Calculated properties

SeTe2 in P1, +0.5% biaxial strain in the (001) plane by rVV10 (remark: without LO-TO splitting) -> maximum zone-center phonon frequency (no LO-TO splitting) 156 cm-1
W<sub>2</sub>Si<sub>3</sub>C<sub>5</sub> in P3m1 by MACE-MPA-0 (machine-learned potential) (remark: without LO-TO splitting) -> maximum zone-center phonon frequency (no LO-TO splitting) 728 cm-1
NiPtAg<sub>2</sub>O<sub>4</sub> in P2/m, uniaxially strained by +3% along [010], zero transverse strain by DFT-PBEsol (remark: without LO-TO splitting) -> maximum zone-center phonon frequency (no LO-TO splitting) 662 cm-1
CuSiAsSe in R3m by DFT (r2SCAN) (remark: without LO-TO splitting) -> maximum zone-center phonon frequency (no LO-TO splitting) 455 cm-1
LiMg<sub>2</sub>AlSe<sub>4</sub> in I-4 by DFT-PBEsol (remark: without LO-TO splitting) -> maximum zone-center phonon frequency (no LO-TO splitting) 380 cm-1
Cd2Hg2Se3Te in R3m by PBEsol+D3 (remark: without LO-TO splitting) -> maximum zone-center phonon frequency (no LO-TO splitting) 214 cm-1
Na<sub>2</sub>SrO<sub>2</sub> in P-3m1 by DFT-PBEsol (remark: without LO-TO splitting) -> maximum zone-center phonon frequency (no LO-TO splitting) 391 cm-1
Ag4SnSb in P4/mmm, +1% biaxial strain in the (110) plane by PET-MAD-S 1.6 (machine-learned potential) (remark: without LO-TO splitting) -> maximum zone-center phonon frequency (no LO-TO splitting) 141 cm-1
BeZnGeTe4 in I-4 by PET-MAD-S 1.6 (machine-learned potential) (remark: without LO-TO splitting) -> maximum zone-center phonon frequency (no LO-TO splitting) 430 cm-1
In<sub>2</sub>Al<sub>2</sub>N<sub>3</sub>Sb in Pmm2 by DFT (r2SCAN) (remark: without LO-TO splitting) -> maximum zone-center phonon frequency (no LO-TO splitting) 719 cm-1
Ga<sub>2</sub>Al<sub>5</sub>P<sub>4</sub>Sb<sub>3</sub> in R3m, biaxially strained by +3% in the (11-20) plane by SevenNet-l3i5 (machine-learned potential) (remark: without LO-TO splitting) -> maximum zone-center phonon frequency (no LO-TO splitting) 380 cm-1
NaBiSe<sub>2</sub> in R-3m by DFT (r2SCAN) (remark: without LO-TO splitting) -> maximum zone-center phonon frequency (no LO-TO splitting) 169 cm-1
TlHfS<sub>2</sub>Cl in P2<sub>1</sub>/m by PET-OMAD-S (machine-learned potential) (remark: without LO-TO splitting) -> maximum zone-center phonon frequency (no LO-TO splitting) 323 cm-1
Al<sub>3</sub>N<sub>2</sub>P in P3m1, [0001]–[11-20] shear strain: +4.5% by DFT (r2SCAN) (remark: without LO-TO splitting) -> maximum zone-center phonon frequency (no LO-TO splitting) 785 cm-1
LaInS<sub>2</sub> in Pmma by MACE-MPA-0 (machine-learned potential) (remark: without LO-TO splitting) -> maximum zone-center phonon frequency (no LO-TO splitting) 202 cm-1
TaTiNi2Ge4 in P4mm, at 10 GPa by DFT (r2SCAN) (remark: without LO-TO splitting) -> maximum zone-center phonon frequency (no LO-TO splitting) 314 cm-1
Li<sub>3</sub>NbSe<sub>3</sub>Te in R3m by DFT (r2SCAN) (remark: without LO-TO splitting) -> maximum zone-center phonon frequency (no LO-TO splitting) 403 cm-1
dolomite-type BaB<sub>2</sub>SnO<sub>6</sub>, biaxially strained by -1% in the (0001) plane by DFT (r2SCAN) (remark: without LO-TO splitting) -> maximum zone-center phonon frequency (no LO-TO splitting) 1250 cm-1
Ti<sub>3</sub>Rh<sub>5</sub> in P4/mmm by DFT-PBEsol (remark: without LO-TO splitting) -> maximum zone-center phonon frequency (no LO-TO splitting) 288 cm-1
CaScLi<sub>2</sub>Ga<sub>2</sub> in P-3m1, using the CaScCu<sub>2</sub>Ga<sub>2</sub> cell parameters by DFT-PBEsol (remark: without LO-TO splitting) -> maximum zone-center phonon frequency (no LO-TO splitting) 483 cm-1
Ba<sub>4</sub>GeP in P4/mmm, [110]–[001] shear strain: +5.4% by MACE-MPA-0 (machine-learned potential) (remark: without LO-TO splitting) -> maximum zone-center phonon frequency (no LO-TO splitting) 154 cm-1
ScW<sub>2</sub>Al<sub>4</sub> in I4/mmm by DFT-PBEsol (remark: without LO-TO splitting) -> maximum zone-center phonon frequency (no LO-TO splitting) 436 cm-1
Ca<sub>3</sub>SiF<sub>2</sub> in Cmcm by DFT (r2SCAN) (remark: without LO-TO splitting) -> maximum zone-center phonon frequency (no LO-TO splitting) 453 cm-1
Zr<sub>3</sub>WIn<sub>2</sub>C<sub>2</sub> in P3m1 by PET-MAD-S 1.6 (machine-learned potential) (remark: without LO-TO splitting) -> maximum zone-center phonon frequency (no LO-TO splitting) 599 cm-1